DFT results

| formula | symmetry | functional | result |
|---|---|---|---|
| K2Co(SeO3)2 | C2/m | r2SCAN+U | electron mass (along b) 46 m_e |
| TlCeCr2O8 | C2/m | r2SCAN+U | electron mass (along b) 1.8 m_e; electron mass (normal to the bc plane) 2.4 m_e; electron mass (along c) 7.0 m_e |